First-principles data

a monoclinic Ca8RhAg2(110) slab (C2/m, no. 12) (10.0-Å-thick slab) was studied in PET-OMat-S (machine-learned potential), where its surface energy σ equals 0.4 J/m². The (10-11) surface of Cu7Al6 (R-3m) (8.3 Å film) was studied in PET-OMat-S (machine-learned potential), where its surface energy σ equals 1.2 J/m². A neutral Pd-site vacancy (site 1 of 3) in orthorhombic SrPd12 (Immm, no. 71) (simulation box of 26 atoms) was studied in DFT (r2SCAN), where its mean density of states in a window of roughly ±0.4 eV centred on E_F equals 1.351 states/eV per atom. Within DFT-PBEsol, tetragonal KGaPo2 (I4/mcm, no. 140) is found to have an elastic tensor component C44 of 9.93 GPa, a Poisson's ratio (Voigt–Reuss–Hill average) of 0.259, an aggregate compressional wave velocity V_P of 2.276 km/s, a transverse sound velocity v_t of the polycrystalline aggregate of 1.298 km/s and an elastic-constant Debye temperature T_D of 133.6 K. Within SevenNet-0 (machine-learned potential), rhombohedral Sr3Nb2O8 (R-3m, no. 166) is found to have an average volume per atom of 16 A^3/atom. A neutral O interstitial in CaZn4Ge3 (P4/mmm) (32-atom cell, from the pure elements) was studied in BEEF-vdW (remark: doubtful: it includes the strain energy of another functional's geometry), where its formation energy E_f equals -0.5 eV. Within DFT (r2SCAN), the neutral Si self-interstitial in rhombohedral Pt2PdSi4 (R-3m, no. 166) (simulation box of 28 atoms) is found to have a maximum host-atom displacement Δr_max of 2.000 Å. Within DFT (r2SCAN), rhombohedral AgCu8Se6 (R-3, no. 148) is found to have an a-axis lattice constant of 6.799 Å and a lattice constant c of 20.84 Å. A 2D sheet of monoclinic UB2O6 (C2, no. 5) (1 monolayer) was studied in HSE06+D3(BJ), where its ionization energy equals 9.3 eV. Within DFT-PBEsol, Ta substituting for Zr in SrZrTeO6 (P312) (1 in 6) (remark: doubtful: the moment doesn't fit the electron count, so bands are partly filled on this k-mesh) is found to have a total magnetization of the cell of 0.547 μ_B and a largest atomic spin magnetic moment of 0.049 μ_B. Within rMS-RPBEl, a neutral Sr-site vacancy in tetragonal SrCaAg (I4mm, no. 107) (simulation box of 27 atoms) is found to have a mean density of states in a window of roughly ±0.4 eV centred on E_F of 0.847 states/eV per atom. Within LDA (VWN), hexagonal NbTe2 (P6_3/mmc, no. 194) is found to have a mean density of states in a window of roughly ±0.4 eV centred on E_F of 0.668 states/eV per atom. Within r2SCAN+SOC, MgCdTe2 (C2/m) (remark: doubtful: the average over energy may be far from the value at the Fermi level itself, and can even change the other way) is found to have a mean density of states in a window of roughly ±0.4 eV centred on E_F of 0.259 states/eV per atom. hexagonal Sc3RhAl3Si2 (P-62m, no. 189) was studied in DFT-PBEsol, where its ΔH_f equals -0.9 eV per atom. Within DFT-PBEsol, Fe12CoNi3 (Pm-3m) is found to have an average volume per atom of 11 A^3/atom. Within DFT (r2SCAN), MnPt4Pd3 (I4/mmm) is found to have an a-axis lattice constant of 3.891 Å and a lattice constant c of 15.85 Å. Within DFT (LDA), an orthorhombic Cu2Al(001) slab (Cmcm, no. 63) (6.4-Å-thick slab) is found to have a WF of 4.9 eV. triclinic ZrV9Mo2Si4 (P1, no. 1) (closely spaced dopants) was studied in HSE12 (remark: doubtful: it includes the strain energy of another functional's geometry), where its E_int of the pair (< 0 for attraction) equals -0.428 eV. A substitutional La impurity at the Y site in cubic Y3AlO (Pm-3m, no. 221) (substituted fraction x = 1/24) was studied in DFT (r2SCAN), where its a-axis lattice constant equals 4.734 Å, its mean distance between the dopant and its 2 nearest neighbours equals 2.509 Å and its volume change per atom equals 0.943 %. Within DFT (r2SCAN), a substitutional Mo impurity at the La site (site 1 of 2) in cubic La2O3 (Ia-3, no. 206) (substituted fraction x = 1/16) (remark: doubtful) is found to have a largest atomic spin magnetic moment of 2.039 μ_B. Neutral Ir on the Ti site in orthorhombic CaTi2IrO8 (Cmmm, no. 65) (simulation box of 24 atoms) was studied in rev-vdW-DF2, where its mean density of states in a window of roughly ±0.4 eV centred on E_F equals 0.416 states/eV per atom. Within DFT-PBEsol, monoclinic Pd5Au (C2/m, no. 12) (remark: without LO-TO splitting) is found to have a highest-frequency Γ mode without LO–TO splitting of 223 1/cm. Within r2SCAN+rVV10, a monoclinic Y2CrMoCSi2(010) slab (Cm, no. 8) (5.6-Å-thick slab) (remark: doubtful: the run may have ended in a false, metastable or unconverged electronic or spin state) is found to have a mean density of states in a window of roughly ±0.2 eV centred on E_F of 0.592 states/eV per atom, a degree of spin polarisation around E_F of 15.45 % and a largest atomic spin magnetic moment of 2.767 μ_B. Within mBEEF, ErCoSi2 (Cmcm) is found to have a net magnetic moment μ of 0.7 μB per atom.